Computed values

[SevenNet-0 (machine-learned potential)] ZrGeSb(100) surface in P4/nmm, tetragonal, 5.7 Å film: surface energy = 1.06 J/m²
[GFN1-xTB (tight binding)] titanium diselenide, two-dimensional crystal: average DOS within approximately ±0.4 eV of the Fermi level = 1.635 states/eV per atom
[r²SCAN] HfTiNb2O8 in Cm, monoclinic: V/N = 12.5 A^3/atom
[r²SCAN] buetschliite (K2CaC2O6): a-axis length = 5.396 Å, cell parameter along the c axis = 17.97 Å [experiment: a = 5.382, c = 18.156 Å (bütschliite)]
[LDA] niobium diarsenide in I4/mmm, tetragonal, Ti_{Nb} center, 20% Ti: average DOS within approximately ±0.4 eV of the Fermi level = 0.506 states/eV per atom
[PBE] Ca2Au2Pb in P4/mbm, tetragonal, In_{Pb} center, 1 in 6: average DOS within approximately ±0.4 eV of the Fermi level = 0.423 states/eV per atom
[PBE] Ti2CoNiSi2(100) surface in Pmn21, orthorhombic, 5.5 Å film: surface energy = 2.50 J/m²
[PBE] Nb2CN in Pmmn, orthorhombic: average DOS within approximately ±0.2 eV of the Fermi level = 0.413 states/eV per atom
[HSE06@PBE] Ga2TeSe in P3m1, trigonal, two-dimensional crystal, 2 layers: valence band maximum below the vacuum level = 5.29 eV
[r2SCAN+D3(BJ)-ATM] Ga2Al2GeO8 in C2/m, neutral Ga vacancy, 26-atom cell: total spin moment m_s of the cell = 3 μB, largest on-site spin moment = 0.716 μB
[GW (G0W0 from PBE)] AlInGa2O6 in R3: calculated bandgap = 4.43 eV
[PBEsol] YMnAl, (100)-oriented slab, about 10 Å thick (on the ordered crystal's own axes), with As for the outermost Al (remark: doubtful): average DOS within approximately ±0.2 eV of the Fermi level = 1.019 states/eV per atom, spin polarization P close to the Fermi level = -6.34 %, largest on-site spin moment = 3.116 μB